DFT results

According to HSE06, a neutral Y monovacancy (V_Y) (site 3 of 3) in SrY3Zn4 (space group P4/mmm, tetragonal) (32-atom supercell) has a density of electronic states g(E) within roughly 0.4 eV on either side of the Fermi level of 0.536 states/eV per atom.
According to r2SCAN+SOC, a neutral Nb monovacancy (v_Nb) in NbVP (space group P31m, trigonal) (27-atom supercell) has a density of electronic states g(E) within roughly 0.4 eV on either side of the Fermi level of 0.755 states/eV per atom.
At the WC level, Hf3Rh2NiInAl2 (space group Cm) shows a density of electronic states g(E) within roughly 0.4 eV on either side of the Fermi level of 0.493 states/eV per atom.
At the PBEsol level, Ti-site Hf (Hf_Ti) in Ti2PtCuAl2 (space group P-6m2, hexagonal) (1/16 substitution) shows a density of electronic states g(E) within roughly 0.4 eV on either side of the Fermi level of 0.746 states/eV per atom.